First-principles data

| Crystal | Symmetry | Functional | Result |
|---|---|---|---|
| Sr5Au2Ga | I4/mcm | DFT (r2SCAN) | DOS at E_F with SOC 0.66 per eV per atom |
| Au6In3Al | P21/m | DFT (r2SCAN) | DOS at E_F with SOC 0.33 per eV per atom |
| PtSn2 | P21/c | DFT (r2SCAN) | DOS at E_F with SOC 0.43 per eV per atom |
| TlCuUTe4 | P21/m | r2SCAN+rVV10 | DOS at E_F with SOC 0.21 per eV per atom |
| BaLaNi2Sb2 | P-3m1 | r2SCAN+rVV10 | DOS at E_F with SOC 0.39 per eV per atom |
| ScZnAlSn | Pmmm | DFT (r2SCAN) | DOS at E_F with SOC 0.38 per eV per atom |
| CaAu2Sb2 | P21/m | r2SCAN+rVV10 | DOS at E_F with SOC 0.18 per eV per atom |
| WNi2Ir | I-4m2 | DFT (r2SCAN) | DOS at E_F with SOC 0.59 per eV per atom; cohesive energy per atom with spin-orbit coupling (SOC) 5.97 eV/atom |